ZrNCl, 2D sheet / PBE+D2 / electron affinity 4.69 eV